CuSr<sub>2</sub>O<sub>3</sub> (space group #71), Na replacing Sr, 1-in-10 replacement
functional: DFT-HSE06
substitution energy E<sub>sub</sub>: 2.9 eV

Al<sub>4</sub>PtRhCo (space group #12)
functional: DFT (LDA)
density of states N(E) averaged over approximately E<sub>F</sub> ± 0.4 eV: 0.347 states/eV per atom